Calculated properties

GAM gives Al5P2AsSb2 (I-4m2) a GH of 39.78 GPa, a polycrystalline Young's modulus (Hill) of 98.08 GPa, an elastic stiffness c11 of 122.1 GPa, an elastic stiffness c12 of 20.45 GPa and an elastic stiffness c13 of 41.81 GPa.

PET-OMAD-S (machine-learned potential) gives ordered SrZn1.5Hg0.5Al2 (Amm2) a GH of 33.14 GPa, a polycrystalline Young's modulus (Hill) of 83.52 GPa, a highest zone-center phonon frequency of the computed cell of 262.7 cm-1, an enthalpy of mixing ΔH_mix from the I4/mmm end members SrZn2Al2 and SrHg2Al2 of -1.993 meV/atom, a νH of 0.260 and a longitudinal wave velocity of the polycrystalline aggregate of 4.321 km s⁻¹.

PET-OMAD-S (machine-learned potential) gives Al5Sb2As3 (Cm) a GH of 33.09 GPa, a polycrystalline Young's modulus (Hill) of 83.69 GPa, a νH of 0.265, a Vickers hardness (empirical model) of 4.996 GPa, a longitudinal wave velocity of the polycrystalline aggregate of 5.100 km s⁻¹ and an aggregate shear-wave velocity VS of 2.885 km s⁻¹.

PET-OMat-S (machine-learned potential) predicts that Sr2N2H (C2/c) has a GH of 21.78 GPa, a polycrystalline Young's modulus (Hill) of 55.74 GPa, a νH of 0.280, a longitudinal wave velocity of the polycrystalline aggregate of 4.380 km s⁻¹, an aggregate shear-wave velocity VS of 2.423 km s⁻¹ and a θD^el of 305.1 K.

SevenNet-0 (machine-learned potential) predicts that NbRhPtPd (I-4m2) has a GH of 48.69 GPa, a polycrystalline Young's modulus (Hill) of 136.3 GPa, an elastic stiffness c11 of 260.1 GPa, an elastic stiffness c12 of 222.8 GPa, an elastic stiffness c13 of 195.2 GPa and an elastic stiffness c33 of 286.4 GPa.

DFT-PBEsol gives HgAg2SiS3Te (Cm) a GH of 16.34 GPa, a polycrystalline Young's modulus (Hill) of 44.10 GPa, a νH of 0.350, a longitudinal wave velocity of the polycrystalline aggregate of 3.455 km s⁻¹ and an aggregate shear-wave velocity VS of 1.661 km s⁻¹.

MACE-MPA-0 (machine-learned potential) gives Sc2MgO (R3m) a GH of 34.36 GPa, a polycrystalline Young's modulus (Hill) of 90.33 GPa, an elastic stiffness c11 of 167.4 GPa, an elastic stiffness c12 of 73.61 GPa, an elastic stiffness c13 of 32.78 GPa and an elastic stiffness c33 of 132.2 GPa.

PET-MAD-S 1.6 (machine-learned potential) gives AlCa3N3 (P4/mmm) a GH of 43.33 GPa, a polycrystalline Young's modulus (Hill) of 109.2 GPa, an elastic stiffness c11 of 135.4 GPa, an elastic stiffness c12 of 38.02 GPa, an elastic stiffness c13 of 48.28 GPa and an elastic stiffness c33 of 144.7 GPa.

PET-OMAD-S (machine-learned potential) gives InZnPdBa (R3m) a GH of 14.69 GPa, a polycrystalline Young's modulus (Hill) of 39.89 GPa, an elastic stiffness c11 of 82.81 GPa, an elastic stiffness c12 of 48.91 GPa, an elastic stiffness c13 of 28.39 GPa and an elastic stiffness c33 of 58.88 GPa.

MACE-MPA-0 (machine-learned potential) predicts that Rb3SeO4H (P-43m) has a GH of 13.52 GPa, a polycrystalline Young's modulus (Hill) of 35.24 GPa, an elastic stiffness c11 of 46.85 GPa, an elastic stiffness c12 of 21.41 GPa, an elastic stiffness c44 of 14.07 GPa and a νH of 0.303.

PET-OMat-S (machine-learned potential) gives SnRhCo2Y2 (C2/m) a GH of 43.67 GPa, a polycrystalline Young's modulus (Hill) of 116.4 GPa, a νH of 0.333, a longitudinal wave velocity of the polycrystalline aggregate of 4.672 km s⁻¹, an aggregate shear-wave velocity VS of 2.340 km s⁻¹ and a θD^el of 298.5 K.

DFT-PBEsol predicts that GaCdAgSe3 (Cm) has a GH of 16.43 GPa, a polycrystalline Young's modulus (Hill) of 44.91 GPa, a νH of 0.367, a longitudinal wave velocity of the polycrystalline aggregate of 3.702 km s⁻¹, an aggregate shear-wave velocity VS of 1.699 km s⁻¹ and a θD^el of 193.3 K.

PET-OMat-S (machine-learned potential) predicts that KNa2PS4 (I-42m) has a GH of 8.76 GPa, a polycrystalline Young's modulus (Hill) of 23.31 GPa, an elastic stiffness c11 of 47.94 GPa, an elastic stiffness c12 of 14.09 GPa, an elastic stiffness c13 of 16.23 GPa and an elastic stiffness c33 of 25.81 GPa.

DFT-PBEsol predicts that Ag2Hf (P4/nmm) has a GH of 40.07 GPa, a polycrystalline Young's modulus (Hill) of 108.1 GPa, an elastic stiffness c11 of 165.1 GPa, an elastic stiffness c12 of 83.02 GPa, an elastic stiffness c13 of 111.5 GPa and an elastic stiffness c33 of 133.3 GPa.

PET-OMAD-S (machine-learned potential) gives BaSrAg2Zn2 (P-3m1) a GH of 17.33 GPa, a polycrystalline Young's modulus (Hill) of 45.18 GPa, an elastic stiffness c11 of 75.14 GPa, an elastic stiffness c12 of 42.09 GPa, an elastic stiffness c13 of 19.80 GPa and an elastic stiffness c33 of 48.64 GPa.

PET-OMat-S (machine-learned potential) gives SnHgAs2 (I-42d) a GH of 18.90 GPa, a polycrystalline Young's modulus (Hill) of 49.83 GPa, an elastic stiffness c11 of 60.35 GPa, an elastic stiffness c12 of 37.86 GPa, an elastic stiffness c13 of 38.37 GPa and an elastic stiffness c33 of 61.50 GPa.